First-principles data

Calculations on the (010) surface of Al4CO4 (Cmc21) with r2SCAN+rVV10 yield a VBM depth below vacuum of 5.50 eV.
With r2SCAN+U, we obtain for the (010) surface of SrNiF4 (Cmc21) a VBM depth below vacuum of 7.36 eV.
With r2SCAN, we obtain for the (010) surface of HgZn3Te4 (Pmn21) a VBM depth below vacuum of 5.32 eV.
Calculations on the (11-20) surface of GaSiO3 (P-31m) with r2SCAN yield a VBM depth below vacuum of 6.32 eV.
With r2SCAN, we obtain for monoclinic GaPS2Se2(1 0 0) surface (P21/c, #14) a VBM depth below vacuum of 5.86 eV.
Calculations on the (11-23) surface of InF3 (R-3c) with r2SCAN yield a VBM depth below vacuum of 8.98 eV.
With r2SCAN, we obtain for tetragonal CaFI(0 0 1) surface (P4/nmm, #129) a VBM depth below vacuum of 6.77 eV.
Calculations on tetragonal CaPbTe2(1 1 0) surface (P4/mmm, #123) with r2SCAN+rVV10 yield a VBM depth below vacuum of 4.64 eV.
Calculations on rhombohedral BiRbSe2(10-14) surface (R-3m, #166) with r2SCAN+rVV10 yield a VBM depth below vacuum of 4.61 eV.
Calculations on rhombohedral InNaS2(10-14) surface (R-3m, #166) with r2SCAN yield a VBM depth below vacuum of 5.62 eV.
With r2SCAN, we obtain for monoclinic Ca2IrNiO6(0 1 0) surface (P21/c, #14) a VBM depth below vacuum of 5.78 eV.
Calculations on tetragonal AsCuGa2S2(0 0 1) surface (I-4m2, #119) with r2SCAN+rVV10 yield a VBM depth below vacuum of 5.05 eV.
Calculations on trigonal BaCa2MgO8Si2(0001) surface (P-3, #147) with r2SCAN yield a VBM depth below vacuum of 5.77 eV.
With r2SCAN, we obtain for monoclinic CdO3Zn2(0 1 0) surface (Cc, #9) a VBM depth below vacuum of 5.69 eV.
With r2SCAN, we obtain for trigonal H3ISr2(10-11) surface (P-3m1, #164) a VBM depth below vacuum of 4.36 eV.
With r2SCAN, we obtain for orthorhombic BaCaSi(1 0 1) surface (Pnma, #62) a VBM depth below vacuum of 2.34 eV.
Calculations on the (110) surface of LiMgSbO4 (Imma) with r2SCAN+rVV10 yield a VBM depth below vacuum of 6.62 eV.
Calculations on monoclinic BaF10Zr2(1 1 -2) surface (C2/c, #15) with r2SCAN yield a VBM depth below vacuum of 9.64 eV.
Calculations on monoclinic FeMg2NdO6(0 1 0) surface (Pc, #7) with r2SCAN+U (remark: 4f levels left out) yield a VBM depth below vacuum of 6.36 eV.
With r2SCAN, we obtain for rhombohedral Ga2S3(10-14) surface (R-3c, #167) a VBM depth below vacuum of 6.47 eV.
With r2SCAN, we obtain for monoclinic Cd3Mg2S4Te(1 0 -1) surface (P21, #4) a VBM depth below vacuum of 6.36 eV.
With r2SCAN+rVV10, we obtain for the (011) surface of C6H14N4 (P21/c) a VBM depth below vacuum of 4.99 eV.
Calculations on tetragonal Os2Si3(1 1 2) surface (P-4c2, #116) with r2SCAN yield a VBM depth below vacuum of 4.74 eV.
With r2SCAN+rVV10, we obtain for monoclinic Cu2GeHgSe2Te2(1 0 0) surface (C2, #5) a VBM depth below vacuum of 4.86 eV.
With r2SCAN, we obtain for the (013) surface of Co2Sc2O3Se2 (Immm) a VBM depth below vacuum of 4.71 eV.
With r2SCAN+rVV10, we obtain for triclinic Na4P4O12·4H2O(0 1 -1) surface a VBM depth below vacuum of 7.56 eV.
Calculations on the (100) surface of La2Pd2O5 (P42/m) with r2SCAN+rVV10 yield a VBM depth below vacuum of 4.67 eV.
Calculations on triclinic Ca4N4Zr(0 1 -1) surface (P-1, #2) with r2SCAN+rVV10 yield a VBM depth below vacuum of 2.51 eV.
Calculations on the (121) surface of NdFeO3 (Pnma) with r2SCAN+U (remark: 4f levels left out) yield a VBM depth below vacuum of 5.81 eV.
With r2SCAN+rVV10, we obtain for tetragonal CaLi2O4Si(0 0 1) surface (I-42m, #121) a VBM depth below vacuum of 5.08 eV.
With r2SCAN+rVV10, we obtain for tetragonal Ba4O10Ti3(0 0 1) surface (I4/mmm, #139) a VBM depth below vacuum of 3.21 eV.
Calculations on orthorhombic NiO4Se(1 1 2) surface (Cmcm, #63) with r2SCAN+U yield a VBM depth below vacuum of 8.04 eV.